NiAg2CuSn2 in Immm by DFT (PBEsol) => E_form -0.01 eV atom⁻¹
Sc4PSe3 in I4/mmm by r2SCAN meta-GGA => E_form -1.85 eV atom⁻¹
Pb1 S1 Sn1 Te1 in P21/m, monoclinic by rMS-RPBEl (remark: doubtful: it includes the strain energy of another functional's geometry) => E_form -0.30 eV atom⁻¹
Hf5 S2 Se6 Te2 in P3m1, trigonal by r2SCAN+D3(BJ) => E_form -1.50 eV atom⁻¹